## magnesium tellurite molybdate [P21212]
r²SCAN+rVV10 results
electron effective mass me* along the a direction: 0.98 m0
electron effective mass along the b axis: 1.5 m0
electron effective mass along the c axis: 25 m0

## CHfSbTi [P-3m1]
r2SCAN results
σ_abs/V for a small spherical nanoparticle in water at λ = 400–700 nm: 17 μm²/μm³
σ_abs/V for a small spherical nanoparticle in water at λ = 700–1350 nm: 5.2 μm²/μm³

## La3AlTiS7 [P63]
r2SCAN results
elastic tensor component C11: 95.3 GPa
elastic tensor component C12: 37.4 GPa
elastic tensor component C13: 44.7 GPa
elastic tensor component C33: 88.5 GPa
elastic tensor component C44: 37.0 GPa

## K2O6PuY [Fm-3m]
r²SCAN+U results
occupation n_3p per K atom: 6.0
occupied K 3p band center relative to the valence band maximum: -11.49 eV
occupation n_4d per Y atom: 1.2
occupied Y 4d band center relative to the valence band maximum: -2.30 eV
occupation n_6d per Pu atom: 1.7
occupied Pu 6d band center relative to the valence band maximum: -2.88 eV